crystal & case & method & remark & result \\
\hline
bare wurtzite ZnO(10-10) & ligand transfer O* + MoF6 → O-MoF5* + F*, which hands F to a top Zn atom (originally bonded to 3 O), 1.34 nm² cell & RPBE//r2SCAN+rVV10 & not checked against measurements; a higher saddle may lie on the way; the saddle may be that of another motion & reaction barrier with respect to the adsorbed reactant 0.06 eV; apparent activation barrier relative to the separated reactants -0.59 eV; energy barrier for the back reaction 0.21 eV \\
reaction W((CH3)3CN)2* + O* → W(CH3C(CH2)(CH3)N)((CH3)3CN)* + OH* on W(110) & - & harmonic transition-state theory on r2SCAN+rVV10//rev-vdW-DF2 & the same calculation in rev-vdW-DF2 missed its lab check on barriers; a ligand is bound by another atom than usual & log10 k$_b$ (s⁻¹ per site, unit coverages) at 300 °C 4.4 \\
TiCl$_4$ on unpassivated Ge(111) (2×2) with adatoms and rest atoms & coverage 0.60 per nm², intact & r2SCAN+rVV10 & at best metastable, as a reacted form is lower in r2SCAN+rVV10 & surface deformation energy 0.09 eV; deformation energy of the adsorbate 0.44 eV; interaction energy of the deformed adsorbate and surface -1.35 eV; E$_c$^nl contribution to E$_{ads}$ -0.38 eV; adsorption-induced change in zero-point energy 0.00 eV; highest harmonic vibrational frequency of the adsorbate 440 cm-1 \\
amorphous In-Zn oxide (In:Zn = 1:3) & O atom (bonded to 1 In and 3 Zn; 3.54 Å from the defect) at an O vacancy holding one H (charge +1; as H on metal; the missing O was bonded to 2 In and 2 Zn; nearest metals Zn at 1.8 Å, Zn at 2.3 Å, In at 2.5 Å, In at 2.6 Å and Zn at 2.8 Å) & r2SCAN & such values missed their lab check; a learned potential made the glass & ¹⁷O quadrupolar coupling constant C_Q -2.49 MHz; EFG asymmetry parameter η 0.23 \\